First-principles data

formula & system & theory & remark & result \\
\hline
clean Si(001)-(2×1) & reaction GeH3CH3(g) → GeH2CH3* + H* (dissociative adsorption) at the two atoms of one dimer (bare Si and bare Si), 2.36 nm² slab cell & transition-state theory on r2SCAN+rVV10 & this method missed its lab check on barriers & log10 of the gas-surface reaction rate in s⁻¹ per free site at a reactant gas pressure of 1 Torr and 400 °C 3.7; log10 of the gas-surface reaction rate in s⁻¹ per free site at a reactant gas pressure of 1 Torr and 600 °C 3.3; log10 of the gas-surface reaction rate in s⁻¹ per free site at a reactant gas pressure of 1 Torr and 800 °C 3.1; log10 of the gas-surface reaction rate in s⁻¹ per free site at a reactant gas pressure of 1 Torr and 1000 °C 3.0; log10 of the rate constant in s⁻¹ from the adsorbed state at 400 °C 10.0; log10 of the rate constant in s⁻¹ from the adsorbed state at 600 °C 10.5 \\
hydroxylated α-cristobalite SiO$_{2}$(101) (4.9 OH/nm², single silanols) & etch step (*O)3Si(CF3) + HCl(g) → (*O)2SiCl(CF3) + *OH (HCl breaking the Si-O back bond), periodic slab with a lateral area of 1.63 nm² & transition-state theory on rev-vdW-DF2//r2SCAN+rVV10 & r2SCAN+rVV10 missed its lab check on barriers & log₁₀[r(1 Torr, 25 °C)/s⁻¹] for reaction from the gas phase (r per free site) -19.7; log₁₀[r(1 Torr, 250 °C)/s⁻¹] for reaction from the gas phase (r per free site) -10.4; log₁₀[r(1 Torr, 600 °C)/s⁻¹] for reaction from the gas phase (r per free site) -5.3; log10 of the rate constant in s⁻¹ for reaction from the adsorbed state at 25 °C -15.7; log10 of the rate constant in s⁻¹ for reaction from the adsorbed state at 250 °C -4.0; log10 of the rate constant in s⁻¹ for reaction from the adsorbed state at 600 °C 2.2 \\